Within HSE06, InAl5P2As4 (space group Pm) is found to have a calculated largest gap near EF of 1.651 eV and a calculated occupied-unoccupied gap of 1.651 eV.
Within EAM (force field), L12 AgCu3 (space group Pm-3m) is found to have an isotropic shear modulus μ (Hill approximation) of 48.95 GPa, a Young's modulus (Voigt–Reuss–Hill average) of 132.1 GPa, a C11 of 180.0 GPa, a C12 of 128.5 GPa, a C44 of 75.16 GPa and a VRH Poisson's ratio of 0.349.